Simulation summary

rev-vdW-DF2 run on P in place of one Ir atom 4.4 Å below the Al/Ir-terminated IrAl(110) surface finished: vertical offset of P above the highest atoms of the clean substrate = -4.01 Å, Δr(P) relative to the lattice site = 0.49 Å, shortest d(P–Al) = 2.45 Å, shortest d(P–Ir) = 2.64 Å, partial charge on P from Bader analysis = -0.95 e, Δr_max (host atoms) = 0.28 Å
rev-vdW-DF2 run on one phosphorus atom substituting for silicon in the uppermost plane of the silicon-terminated (112) face of tetragonal MoSi2 finished: vertical offset of P above the highest atoms of the clean substrate = 0.17 Å, Δr(P) relative to the lattice site = 0.63 Å, shortest d(P–Si) = 2.34 Å, shortest d(P–Mo) = 2.61 Å, partial charge on P from Bader analysis = -0.59 e, Δr_max (host atoms) = 0.46 Å
rev-vdW-DF2 run on single P_Ru defect on a site 0.8 Å under the stepped (10-15) surface of Ru finished: vertical offset of P above the highest atoms of the clean substrate = -0.84 Å, Δr(P) relative to the lattice site = 0.15 Å, shortest d(P–Ru) = 2.46 Å, partial charge on P from Bader analysis = -0.26 e, Δr_max (host atoms) = 0.15 Å
rev-vdW-DF2 run on one phosphorus atom incorporated on the rhodium sublattice of RhAl at 2.3 Å below the Al/Rh-terminated (110) face, P displaced from the lattice site after relaxation (remark: metastable, as a structure with a displaced host atom lies lower) finished: vertical offset of P above the highest atoms of the clean substrate = -1.52 Å, Δr(P) relative to the lattice site = 0.86 Å, shortest d(P–Rh) = 2.42 Å, shortest d(P–Al) = 2.52 Å, partial charge on P from Bader analysis = -0.90 e, Δr_max (host atoms) = 0.67 Å
rev-vdW-DF2 run on one phosphorus atom incorporated on the titanium sublattice of Ti5Si3 at 1.1 Å below the Si/Ti-terminated (0001) face, P displaced from the lattice site after relaxation (remark: not fully relaxed) finished: vertical offset of P above the highest atoms of the clean substrate = 0.73 Å, Δr(P) relative to the lattice site = 1.86 Å, shortest d(P–Si) = 2.39 Å, partial charge on P from Bader analysis = -0.98 e, Δr_max (host atoms) = 0.24 Å
rev-vdW-DF2 run on subsurface interstitial P under the Al-terminated Al3Ta(110) surface, 1.4 P atoms/nm², most stable site 2.15 to 5 Å deep (remark: metastable, as a structure with a displaced host atom lies over 1 eV lower) finished: vertical offset of P above the highest atoms of the clean substrate = -5.15 Å, shortest d(P–Al) = 2.25 Å, shortest d(P–Ta) = 2.25 Å, partial charge on P from Bader analysis = -2.47 e
rev-vdW-DF2 run on Ni2Si(100) (δ phase, Ni termination) with P on one top-plane Ni site, unit cell with b < a < c (remark: metastable, as the impurity lies lower away from the site) finished: vertical offset of P above the highest atoms of the clean substrate = 0.01 Å, Δr(P) relative to the lattice site = 0.12 Å, shortest d(P–Ni) = 2.40 Å, shortest d(P–Si) = 2.49 Å, partial charge on P from Bader analysis = -0.42 e, Δr_max (host atoms) = 0.39 Å
rev-vdW-DF2 run on P substituting for one Ni atom at a depth of 5.0 Å in Ni/Si-terminated NiSi(010), unit cell with b < a < c finished: vertical offset of P above the highest atoms of the clean substrate = -4.90 Å, Δr(P) relative to the lattice site = 0.35 Å, shortest d(P–Si) = 2.31 Å, shortest d(P–Ni) = 2.52 Å, partial charge on P from Bader analysis = -1.04 e, Δr_max (host atoms) = 0.36 Å